{"compound": "Hf2AsP", "space_group": "P63/mmc", "method": "r²SCAN", "superconducting transition temperature for μ* = 0.10 [K]": 0.00, "superconducting transition temperature for μ* = 0.16 [K]": 0.00}
{"compound": "BaSc2Sb2O", "space_group": "P4/mmm, tetragonal", "method": "PBEsol + spin-orbit coupling", "superconducting transition temperature for μ* = 0.10 [K]": 0.00, "superconducting transition temperature for μ* = 0.16 [K]": 0.00}